Simulation summary

compound; functional; remark; energy of a form that breaks surface bonds, relative to the lowest intact form [eV]
Nb_3/β-Si3N4(10-10) with surface NH2 and NH densities of 4.5 and 4.5 nm⁻², respectively; r2SCAN+rVV10; "this method missed its lab check; reactions weren't searched for, so a lower one may exist"; -2.30